Computed values

* CuPt-ordered InAlP2, (11-20) surface plane, film thickness 4.0 Å: PBE+D3 (remark: doubtful: it includes the strain energy of another functional's geometry) surface energy 0.7 J/m²